Computed values

r2SCAN+D4 gives Al2 As2 Ga1 P1 [Imm2, orthorhombic] a hole mass (harmonic mean over directions) of 0.260 m_e.
DFT-r2SCAN predicts that Al4SnGeTe2 [I-4] has a hole mass (harmonic mean over directions) of 0.224 m_e.
DFT (LDA) predicts that CsCl-type BaO [Pm-3m] has a hole mass (harmonic mean over directions) of 0.796 m_e.
r2SCAN+D3(BJ) predicts that F2 H3 N1 O1 S1 Si1 [P-1, triclinic] (at a pressure of 0.5 GPa) (remark: doubtful) has a hole mass (harmonic mean over directions) of 3.261 m_e.
DFT-PBEsol gives N8 Si3 Sn3 [C2, monoclinic] (uniaxially strained by +1.5% along [001], zero transverse strain) (remark: doubtful) a hole mass (harmonic mean over directions) of 1.488 m_e.
DFT-r2SCAN gives Cd3 S5 Se1 Zn3 [P1, triclinic] a hole mass (harmonic mean over directions) of 0.423 m_e.
DFT-r2SCAN gives P1 S4 Sr1 [P-1, triclinic] a hole mass (harmonic mean over directions) of 0.784 m_e.
DFT-r2SCAN predicts that Co1 Nb2 O6 [P4_2/mnm, tetragonal] (remark: doubtful) has a hole mass (harmonic mean over directions) of 3.543 m_e.